compound, case, functional, remark, initial-state O 1s binding-energy shift (relative to its element's mean in the defect-free film) [eV], initial-state O 1s binding-energy shift (relative to the same atom without the defect) [eV]
a-InGaZnO (In:Ga:Zn = 3:2:1), "O atom (bonded to 3 In and 1 Ga; 3.17 Å from the defect) at interstitial H (charge -1; as a hydroxyl; nearest metals In at 2.5 Å, In at 2.6 Å, Ga at 2.6 Å, In at 2.6 Å and In at 2.8 Å)", r²SCAN, "not checked against measurements; a learned potential made the glass; it may ionize in a larger cell; metals trap two of the electrons, and in HSE06 such forms are almost never as stable as charge +1; without the cell's charged background, about 0.2 eV higher per unit of positive charge; with the core hole its sign may differ", -0.21, -0.31